{"compound": "monoclinic zirconium dioxide", "system": "Cl(O)–Hf(Zr) center, charge 0, spin 1/2, on the O site with 3 Zr at a mean 2.09 Å, about C1 symmetry, nucleus: Cl with 1 Hf at 2.42 Å, 2 Zr at 2.44 to 2.59 Å and 3 O at 2.65 to 2.70 Å, part of the defect, 2.44 Å from the atom with the most spin", "method": "DFT-HSE06", "remark": "the isotropic part lacks core polarization; in a test radical the isotropic part was over 25% off the all-electron value", "³⁵Cl isotropic hyperfine coupling constant [MHz]": -2.88, "b(³⁵Cl) (with A∥ = a + 2b) [MHz]": 0.40}
{"compound": "initially bare α-Al2O3(1-102), after adsorbing 12.3 HF per nm²", "system": "1.22 nm² cell", "method": "r²SCAN+rVV10", "remark": "a rebuilt layer, which a real surface needn't reach", "ΔE_vac vs. the unmodified surface (referenced to the potential deep in the slab) [eV]": 1.28}
{"compound": "Ni at the Σ3 (111)[1-10] symmetric tilt grain boundary (coherent twin) in fcc Cu", "system": "1.51 solute atoms per nm²", "method": "RPBE", "remark": "the same calculation in r2SCAN missed its lab check; the solute's site lies off the boundary plane", "impurity segregation energy at its preferred segregation site, relative to its preferred site in bulk copper (negative if bound) [eV]": 0.01}
{"compound": "SiO2 on strain-relaxed Si0.25Ge0.75(001)", "system": "Ge dangling bond (backed by two Si and one Ge) (charge 0; spin moment 1 μB; 1.4 Å into the Si0.25Ge0.75 from the interface; nearest its centre are Ge at 0.0 Å, Si at 2.4 Å and Si at 2.4 Å) in a stack", "method": "PBEsol on HSE06 geometries", "remark": "atoms' shifts narrowly missed their lab check; one small model of the interface; the alloy is an ordered stand-in", "defect-induced Ge 2p core-level binding energy shift (initial-state approximation, mean of 2 atoms at 3.5 Å from the defect centre) [eV]": 0.03, "initial-state O 1s XPS shift produced by the defect at a single atomic site 3.5 Å from its center [eV]": -0.01, "initial-state Si 2p XPS shift produced by the defect at a single atomic site 3.7 Å from its center [eV]": -0.01, "initial-state O 1s XPS shift produced by the defect at a single atomic site 3.7 Å from its center [eV]": -0.01, "defect-induced Si 2p core-level binding energy shift (initial-state approximation, mean of 2 atoms at 3.9 Å from the defect centre) [eV]": 0.01, "defect-induced Ge 2p core-level binding energy shift (initial-state approximation, mean of 2 atoms at 4.0 Å from the defect centre) [eV]": 0.01}
{"compound": "the reaction Ni(dmap)2(g) + 3 SiH2I2(g) → NiSi(s) + 2 SiI3OCH(CH2N(CH3)2)(CH3)(g) + 3 H2(g)", "system": "dmap: 1-dimethylamino-2-propoxide", "method": "rev-vdW-DF2", "remark": "this method missed its lab check, putting depositions too far uphill", "E_elec(products) − E_elec(reactants) [eV]": -3.75, "Gibbs reaction energy at 200 °C, all gases at 1 bar each [eV]": -4.15, "Gibbs reaction energy at 300 °C, all gases at 1 bar each [eV]": -4.22, "Gibbs reaction energy at 400 °C, all gases at 1 bar each [eV]": -4.31}
{"compound": "H-covered Ge(001)-2×1", "system": "reaction Ga(CH3)3(g) + H* → Ga(CH3)2* + CH4(g) (exchange with a surface group; the two bonds swap partners) at a surface Sn atom next to Ge, 2.56 nm² supercell", "method": "ωB97M-V//r²SCAN+rVV10", "remark": "not checked against measurements", "activation energy from the adsorbed state [eV]": 1.09, "TS energy vs. separated reactants [eV]": 0.52, "barrier for the back reaction of the adsorbed products [eV]": 1.88, "overall activation energy, largest rise from any state to a later one, with desorption included [eV]": 1.09}
{"compound": "gaseous Te(NEtMe)2", "system": "name: bis(ethylmethylamido)tellurium", "method": "G0W0@ωB97X-D3(BJ)//ωB97X-D3(BJ)", "remark": "not checked against measurements", "negative of the energy of occupied level 14 relative to vacuum, counted from the highest, degenerate levels grouped [eV]": 15.7, "negative of the energy of occupied level 15 relative to vacuum, counted from the highest, degenerate levels grouped [eV]": 16.2, "negative of the energy of occupied level 16 relative to vacuum, counted from the highest, degenerate levels grouped [eV]": 18.0, "negative of the energy of occupied level 17 relative to vacuum, counted from the highest, degenerate levels grouped [eV]": 19.3, "negative of the energy of occupied level 18 relative to vacuum, counted from the highest, degenerate levels grouped [eV]": 20.5, "negative of the energy of occupied level 19 relative to vacuum, counted from the highest, degenerate levels grouped [eV]": 21.6}
{"compound": "bilayer of MoSiGeN4 (N-Si-N-Mo-N-Ge-N from the bottom) sliding from AbBcBbA BcCaCcB to AbBcBbA CaAbAaC stacking", "system": "anion positions in capital letters, lowest atomic plane first", "method": "DFT (LDA)", "remark": "not checked against measurements", "cell parameter a (kept at the isolated-layer value) [Å]": 2.927, "change in the electrostatic potential jump, upper minus lower vacuum [mV]": -261.8, "2D switchable OOP polarization (half the absolute change in dipole moment per area) [pC/m]": 1.159, "sliding barrier (out of AbBcBbA CaAbAaC stacking) [meV per unit cell]": 15.13, "sliding barrier per area (out of AbBcBbA CaAbAaC stacking) [meV/Å²]": 2.038, "sliding barrier (out of AbBcBbA BcCaCcB stacking) [meV per unit cell]": 8.73}
{"compound": "the reaction cyclo[CH(SiCl2)CHCHCHCH]* → (Cp)* + SiCl2* on Si/Ti-terminated Ti5Si3(0001)", "method": "rev-vdW-DF2", "remark": "this method missed its lab check; the program warned about an electronic state; the saddle has no imaginary mode on a rigid slab; the barrier may be too low, as DFT didn't follow the whole path", "forward barrier Ea,fwd, referenced to the adsorbed reactant [eV]": 0.12}
{"compound": "clean monoclinic HfO2(001) surface", "system": "C atom (bonded to 3 H and C; one of 4 alike) of intact adsorbed Si(OEt)4, areal coverage of 0.95 per square nanometer", "method": "PBEsol ΔSCF on r²SCAN+rVV10 geometries", "remark": "its lab check passed, but had no case like this; the surface is metastable, as it has a lower form; partly dissociated, with a bond stretched by over 18%; at best metastable, as a reacted form is lower", "binding energy Eb of the carbon 1s level with respect to the vacuum level of the surface without adsorbates (calibrated to one measured line) [eV]": 290.40}
{"compound": "AlN(10-10) passivated with one OH group on every outermost Al and one H atom on every outermost N", "system": "band of the Al-O stretch of O bonded to Al and Hf (mixed with the Hf-O stretch of O bonded to Al and Hf; one mode per cell) at the reacting site after the step O-H* + HfCl4 → O-HfCl3* + HCl, 0.9 nm² surface cell", "method": "DFT-PBEsol", "remark": "not checked against measurements; the product may have lower forms; rough, from few k-points", "sum of the two in-plane components of the infrared intensity per cell [km/mol]": 150}
{"compound": "alpha-cristobalite SiO2 (101) surface carrying 4.9 × 10¹⁴ single silanols/cm²", "system": "band of the antisymmetric deformation of CH3 bonded to Si (6 modes per cell) at the reacting site before the step O-SiMe3* + AlCl3 → O-AlCl2* + SiMe3Cl (earlier: SiMe3(NMe2) binds at O-H and loses NMe2 as HNMe2), 1.6 nm² surface cell", "method": "r²SCAN+rVV10", "remark": "not checked against measurements", "infrared band strength per cell for out-of-plane polarisation [km/mol]": 10}
{"compound": "perovskite-phase SrHfO3 with Sn occupying 6 of the Hf sites in 8 formula units", "system": "one special quasirandom structure relaxed to zero stress, space group P-1, pseudocubic a ≤ b ≤ c", "method": "r²SCAN+rVV10", "remark": "this method missed its lab check", "frequency of the a-polarised soft phonon [cm-1]": 145, "frequency of the soft mode polarized along b [cm-1]": 272, "c-axis soft-mode frequency [cm-1]": 272, "soft-mode share of the a-axis lattice permittivity": 0.27, "fraction of the b-axis ionic permittivity due to the soft mode": 0.15, "relative contribution of the soft mode to the lattice dielectric constant along c": 0.19}
{"compound": "cubic zinc sulphide", "system": "H(i)–H(i) center, charge 0, D2d symmetry, local vibrational mode: the 2nd highest of 4, mainly a rattling of the whole H2 molecule, 2-fold degenerate", "method": "DFT-r2SCAN", "harmonic wavenumber [cm-1]": 765, "harmonic vibrational frequency (64-site supercell, single k-point) [cm-1]": 766, "ω_harm (H → D at both defect H sites) [cm-1]": 548}
{"compound": "amorphous Ga-Zn mixed oxide with a molar Ga-to-Zn ratio of 1:2", "system": "Ga atom (neighbours O at 1.82, 1.89 and 1.90 Å; H at 1.56 Å; nearest metal Zn at 2.83 Å; 1.56 Å from the defect) at interstitial H (charge -1; as H on metal; nearest metals Ga at 1.6 Å, Ga at 2.4 Å, Zn at 3.0 Å, Zn at 3.2 Å and Zn at 3.3 Å)", "method": "LAK on r²SCAN geometries", "remark": "such values missed their lab check; a learned potential made the glass; usually not the lowest form at this charge; includes a lasting rearrangement of the glass", "⁷¹Ga quadrupole coupling constant (C_Q) [MHz]": 24.9, "quadrupolar asymmetry": 0.71}
{"compound": "amorphous 2:3:1 indium-gallium-zinc oxide", "system": "O atom (bonded to 1 In and 2 Ga; 3.36 Å from the defect) at an O vacancy (charge +2; the missing O was bonded to 2 In and 2 Ga; nearest metals Ga at 2.2 Å, In at 2.4 Å, In at 2.5 Å, Ga at 3.0 Å and Ga at 3.3 Å)", "method": "DFT-r2SCAN", "remark": "not checked against measurements; a learned potential made the glass; without the cell's charged background, about 0.2 eV higher per unit of positive charge; with the core hole its sign may differ", "O 1s binding energy shift in the initial-state approximation, relative to the O mean in the pristine film [eV]": -0.68, "initial-state contribution to the O 1s binding energy shift, referenced to the same atom with no defect present [eV]": -0.14}
{"compound": "additional nickel atom in the amorphous GeSe matrix", "system": "q = 0 e, averaged over the simulation cells", "method": "DFT-r2SCAN", "remark": "not checked against measurements; a learned potential made the glass", "Em for migration 10 Å away from the lowest-energy site [eV]": 1.33}
{"compound": "bare β-Ga2O3(010)", "system": "surface Ga atom (bonded to 3 O, and to C of the adsorbate; 0.1 Å above the adsorbate-free surface's top heavy atom) beside intact adsorbed acetylacetone (enol), coverage 0.73 per nm²", "method": "r²SCAN on r²SCAN+rVV10 geometries", "remark": "the surface is metastable, as it has a lower form; at best metastable, as a reacted form is lower; a bond of the surface opens", "ground-state partial charge on Ga from Bader analysis [e]": 1.73, "atoms-in-molecules (AIM) charge on Ga with the core vacancy present and its charge counted [e]": 2.04}
{"compound": "second transition state in the aqueous cleavage of the Ge-Ge bond of Ge(GeH3)(OH)2-GeH3 (a cluster model of germanium) by water", "system": "2 further explicit waters, in pure water, direct path with no adduct; at this point: H transfer", "method": "B3LYP-D4/C-PCM", "d(Ge–Ge) for the bond to the leaving group [Å]": 4.854, "imag. freq. (abs. value) [cm-1]": 578}
{"compound": "platinum silicide (PtSi)", "space_group": "Pnma", "system": "MnP-type, b < a < c, uniaxial tension along [100], all other stress components relaxed", "method": "DFT-PBEsol", "remark": "the same calculation in r2SCAN missed its lab check; in r2SCAN the structure is unstable, or nearly so, even before it's strained; earlier instabilities weren't tested", "tensile σ_ideal (first true-stress peak) [GPa]": 12.5}
{"compound": "Pb-doped Si3Ge (P-4m2, 1.5×10²¹ cm⁻³, 4.17% of Si sites substituted)", "system": "ordered alloy, periodic neutral dopants, site beside 2 Si and 2 Ge, undoped r2SCAN lattice, site symmetry mm2, no SOC", "method": "LAK on r²SCAN geometries", "remark": "not checked against measurements; another form is close in energy, and other methods may prefer it", "conduction electron group velocity as a fraction of the undoped band's at the filling level for one electron per dopant atom, corrected for folding by the dopant superlattice": 1, "unfolded CB spectral weight at EF assuming 1 e⁻ per dopant [%]": 95, "proportion of conduction-band wavefunction weight on Pb sites at EF assuming one electron per dopant [%]": 4.4, "pre-doping CB weight on the replaced atom at EF for 1 e⁻ per dopant [%]": 3.0}
{"compound": "amorphous Ga-Zn mixed oxide with a molar Ga-to-Zn ratio of 5:1", "system": "O atom (bonded to 3 Ga; 3.64 Å from the defect) at an O vacancy (charge +2; the missing O was bonded to 3 Ga; nearest metals Ga at 1.9 Å, Ga at 2.6 Å, Ga at 2.8 Å, Ga at 3.0 Å and Ga at 3.0 Å)", "method": "DFT-r2SCAN", "remark": "not checked against measurements; a learned potential made the glass; includes a lasting rearrangement of the glass; without the cell's charged background, about 0.2 eV higher per unit of positive charge; with the core hole its sign may differ", "O 1s binding energy shift in the initial-state approximation, relative to the O mean in the pristine film [eV]": 0.74, "initial-state contribution to the O 1s binding energy shift, referenced to the same atom with no defect present [eV]": -0.06}
{"compound": "layered hexagonal GaN co-doped with 8.33 cat% Ca and 8.33 cat% Hf, held flat", "system": "lattice-matched in plane to wurtzite (0001), biaxially strained by +2%, one SQS supercell (Ga40Ca4Hf4N48)", "method": "r²SCAN+rVV10", "remark": "the same calculation in HSE06 missed its lab check", "calculated Eg (counting any defect levels) [eV]": 1.73}
{"compound": "Cr segregant at the Ti-terminated Ru(0001)/TiN(111) coincidence interface", "system": "1 solute per 1.01 nm², 16:13 surface unit cell match, twist angle 13.9°, TiN strain 0.3% and 0.3%", "method": "DFT-PBEsol", "remark": "the same calculation in r2SCAN missed its lab check; an idealized interface, with no sites tried inside the TiN; the conductor would break within itself first", "Rice-Wang change in cleavage work per impurity atom (negative when embrittling), impurity left on the Ru side of the cleaved interface [eV]": -0.36}